Calculated properties

Calculations on In2Ga3AlN6 (Cm) (+3% biaxial strain in the (001) plane, other dimensions held) with GGA-PBEsol yield a computed minimum direct energy gap of 0.806 eV.